At the transition-state theory on ωB97M-V//r2SCAN+rVV10 level, the reaction OH* + HCOOH → O2CH* + H2O on a-SiO₂ (4.1 OH/nm²) (surface cell area 1.45 nm², p = 10 Pa) (remark: not checked against measurements; one patch of a glass that a learned potential made; other bonds change too; the slab has a lower form; with estimated vibrations) shows an Arrhenius activation energy of the gaseous product's desorption step, 250 °C of 0.39 eV and a log10 k in s⁻¹ for the product desorption step at 250 °C of 11.9. At the transition-state theory on rev-vdW-DF2//r2SCAN+rVV10 level, the reaction O-H* + Ru(EtCp)2 → O-Ru(EtCp)* + EtCpH (Ru(EtCp)2 = bis(ethylcyclopentadienyl)ruthenium) on native oxide of tungsten, modeled as amorphous WO₃ with 4.1 OH per nm² (surface cell area 1.46 nm², p = 10 Pa) (remark: not checked against measurements; one patch of a glass that a learned potential made) shows an Arrhenius activation energy of the gaseous product's desorption step, 250 °C of 1.06 eV and a log10 k in s⁻¹ for the product desorption step at 250 °C of 9.4. According to transition-state theory on r2SCAN+rVV10, the reaction [C4H9S]* + HfI4 → I* + [C4H9S]HfI3 at a full inhibitor layer of butanethiol (bound by BuSH + OH* → C4H9S* + H2O; 3.3 per nm²) on a-HfO₂ (6.7 OH/nm²) (surface cell area 1.19 nm², p = 10 Pa) (remark: not checked against measurements; in the adsorbed product the ligand only bridges to the surface; one patch of a glass that a learned potential made; with estimated vibrations) has an Arrhenius activation energy of the gaseous product's desorption step, 250 °C of 0.89 eV, a log10 of the prefactor of desorption of the gaseous product in s⁻¹ at 250 °C of 20.6 and a log10 k in s⁻¹ for the product desorption step at 250 °C of 12.0. At the transition-state theory on r2SCAN+rVV10 level, the reaction NH2* + BuSH → SBu* + NH3 (BuSH = butanethiol) on a-Si₃N₄ with an areal density of 4.3 per nm² for NH₂ and 4.3 per nm² for NH (surface cell area 1.16 nm², p = 10 Pa) (remark: not checked against measurements; its edge-sharing tetrahedra may be unusually reactive; one patch of a glass that a learned potential made; the slab has a lower form) shows an Arrhenius activation energy of the gaseous product's desorption step, 250 °C of 0.43 eV, a log10 of the prefactor of desorption of the gaseous product in s⁻¹ at 250 °C of 14.9 and a log10 k in s⁻¹ for the product desorption step at 250 °C of 10.7. At the transition-state theory on r2SCAN+rVV10 level, the reaction Ru(EtCp)2 → C14H17Ru* + H* (by C-H scission, and then H2O leaves to the gas, taking the surface's OH with it; Ru(EtCp)2 = bis(ethylcyclopentadienyl)ruthenium) on model native oxide of Cu: Cu₂O(100), bridging OH coverage 5.6 per nm² (surface cell area 1.43 nm², p = 10 Pa) (remark: not checked against measurements) shows an Arrhenius activation energy of the gaseous product's desorption step, 250 °C of 0.47 eV, a log10 of the prefactor of desorption of the gaseous product in s⁻¹ at 250 °C of 16.5 and a log10 k in s⁻¹ for the product desorption step at 250 °C of 11.9. According to transition-state theory on r2SCAN+rVV10, the reaction C4H12NOSi* + H* → C4H13NOSi at a full inhibitor layer of bis(dimethylamino)dimethylsilane (bound by SiMe2(NMe2)2 + H* → SiC4H12N* + C2H7N; 2.0 per nm²) on a-TiO₂ (4.1 OH/nm²) (1.46 nm² supercell) (remark: this method missed its lab check on layers' densities and losses; one patch of a glass that a learned potential made) has an Arrhenius activation energy of the gaseous product's desorption step, 250 °C of 1.36 eV, a log10 of the prefactor of desorption of the gaseous product in s⁻¹ at 250 °C of 20.2 and a log10 k in s⁻¹ for the product desorption step at 250 °C of 7.1. At the transition-state theory on r2SCAN+rVV10 level, the reaction O-H* + Hf(NMe2)4 → O-Hf(NMe2)3* + HNMe2 (Hf(NMe2)4 = tetrakis(dimethylamido)hafnium) at a full inhibitor layer of ethanol (bound by EtOH + OH* → C2H5O* + H2O; 3.4 per nm²), less one molecule per cell, on Mo native oxide, modeled as a-MoO₃ with 4.1 OH/nm² (surface cell area 1.46 nm², p = 10 Pa) (remark: not checked against measurements; may be too low, as electrons probably enter the slab's coarsely sampled conduction band; one patch of a glass that a learned potential made; with estimated vibrations) shows an Arrhenius activation energy of the gaseous product's desorption step, 250 °C of 1.06 eV, a log10 of the prefactor of desorption of the gaseous product in s⁻¹ at 250 °C of 18.8 and a log10 k in s⁻¹ for the product desorption step at 250 °C of 8.6. At the transition-state theory on ωB97M-V//r2SCAN+rVV10 level, the reaction O-H* + Ru(EtCp)(dmpd) → O-Ru(EtCp)* + Hdmpd (Ru(EtCp)(dmpd) = (2,4-dimethylpentadienyl)(ethylcyclopentadienyl)ruthenium) on a-Ta₂O₅ (4.7 OH/nm²) (surface cell area 1.27 nm², p = 10 Pa) (remark: not checked against measurements; one patch of a glass that a learned potential made; the slab has a lower form; with estimated vibrations) shows an Arrhenius activation energy of the gaseous product's desorption step, 250 °C of 1.79 eV and a log10 k in s⁻¹ for the product desorption step at 250 °C of 2.4.